Compound & Space group & System & Theory & ħω of H (softer of two modes perpendicular to the path, fixed host) [meV] & Vibrational quantum of H for the higher of two modes orthogonal to the reaction coordinate (rigid host) [meV] \\
\hline
ZrC & Fm-3m & H migration by the interstitial mechanism, at the highest saddle for diffusion in three dimensions, H next to 4 C and 4 Zr & r2SCAN meta-GGA & 145 & 145 \\